Formula; Symmetry; System; Functional; Result; measured
Ge3Se2S; P3m1; -; HSE06 with spin-orbit coupling; calculated band gap 0.58 eV; -
Li2Pd2Be; I4/mmm; -; r2SCAN; cell volume per atom 13.4 A^3/atom; -
ZnTi2N; Cmcm; -; RPBE; H adsorption energy (RPBE) -0.47 eV; -
Pd8MgSb2; Immm; (013) surface plane; r2SCAN; WF 4.39 eV; -
InSe2; C2/m; -; a fit to the RPA's screening (on r²SCAN's bands); screening parameter μ 1.20 Å⁻¹; -
ScCaNaSe3; C2/m; -; HSE06; net spin moment 0.00 μB/atom; -
orthorhombic silver(I) chromate; -; (100) surface plane, no spin; r2SCAN; surface formation energy 0.45 J m⁻²; -
L10 CuAu; P4/mmm; -; r2SCAN; "shear modulus of elasticity 31 GPa; Young's modulus of elasticity 86 GPa"; CuAu (fcc, Fm-3m): Young's modulus 102.97 GPa (polycrystal)
Al2PdBr8; C2/m; -; r²SCAN+rVV10; cell volume per atom 31.1 A^3/atom; -
Zr5CSb3; Pnma; -; r2SCAN; "density 5.49 g/cm^3; energy relative to the most stable decomposition products 188 meV per atom; cohesive energy (E_coh) 5.55 eV atom⁻¹; DOS(EF) 0.45 per eV per atom"; -
Mn3Mg10O16; C2/m; -; r²SCANh; ΔEf -2.69 eV atom⁻¹; -
InZn24Cd7NTe31; R3m; -; a learned potential, on a structure that the potential relaxed and DFT didn't; "V_MLIP (MLIP-relaxed geometry, not DFT-relaxed) 28.80 A^3/atom; MLIP formation energy (MLIP-relaxed structure, no DFT relaxation) -0.533 eV atom⁻¹; MLIP energy above competing phases (MLIP-relaxed structure, no DFT relaxation) 26 meV per atom"; -